Crystal & Case & Theory & Remark & Result \\
\hline
hexagonal GeO2 & N-N pair (N_O–N_O), charge -1, spin 1/2, about C1 symmetry, nucleus: Ge with 3 O at 1.74 to 1.77 Å and 1 N at 1.81 Å, 1.81 Å from the atom with the most spin & PBEsol on HSE06 geometries & this charge is never the stable one & quadrupole coupling eQVzz/h of ⁷³Ge 29.4 MHz; net spin on the atom (in its Voronoi cell) -0.002 electrons \\
corundum (Al2O3) & Ge-N pair (Ge_Al–N_O), charge -1, spin 1/2, about C1 symmetry, nucleus: Ge with 1 N at 1.79 Å and 4 O at 1.98 to 2.21 Å, part of the defect and with the most spin & HSE06 & this charge is never the stable one & quadrupole coupling eQVzz/h of ⁷³Ge 111 MHz; field-gradient asymmetry η 0.14; net spin on the atom (in its Voronoi cell) 0.427 electrons; net s spin on the atom (in its PAW sphere) 0.344 electrons; net p spin on the atom (in its PAW sphere) 0.101 electrons \\
wurtzite GaN & Fe-Ge pair (Fe_Ga–Ge_Ga), charge +1, spin 5/2, about Cs symmetry, nucleus: Ge with 4 N at 1.88 Å, part of the defect, 3.2 Å from the atom with the most spin & DD-PBE0 on HSE06 geometries & - & quadrupole coupling eQVzz/h of ⁷³Ge -2.36 MHz; net spin on the atom (in its Voronoi cell) 0.009 electrons \\
cubic diamond (C) & Ge-vacancy complex (Ge_C–Va_C), charge +1, spin 1/2, about C2h symmetry, nucleus: Ge with 6 C at 2.02 to 2.04 Å, part of the defect, 2.02 Å from the atom with the most spin & PBEsol on HSE06 geometries & the sign means little, as η is near 1 & quadrupole coupling eQVzz/h of ⁷³Ge 17.1 MHz \\